| Formula | Symmetry | Case | Method | Result |
|---|---|---|---|---|
| Ba2BiScO5 | I4mm | - | r²SCAN+rVV10 | density ρ 6.80 g/cm^3; energy of cohesion 5.64 eV atom⁻¹ |
| YSbBr6 | P312 | - | HSE06+D3 | computed band gap 3.6 eV |
| MgScS2 | R-3m | - | DFT-r2SCAN | cell volume per atom 18 Å^3/atom |
| ScTaO3F2 | Pc | - | DFT-r2SCAN | cell volume per atom 13 Å^3/atom |
| Li2BaGeSe4 | I-42m | - | r²SCAN+rVV10 with independent particles and HSE06's gap, at long wavelengths | IPA birefringence Δn(0) in the static limit 0.028; long-wavelength refractive index (IPA) 2.31 |
| alpha-BaTi(PO4)2 | - | - | DFT-r2SCAN | net magnetization 0.0 μ_B/atom |
| Tl4O | P-3m1 | wavelength: 633, thickness: 10 | DFT-r2SCAN | smallest principal plasma frequency ħω_p 3.80 eV; 633 nm reflectivity 55 %; plasmonic figure of merit −ε′/ε″ at 633 nm 0.00; lightness in CIE L*a*b* colour space 77; a* 2; b* -5 |
| Na3AgS2 | Ibam | - | DFT-HSE06 | net magnetization 0.0 μ_B/atom |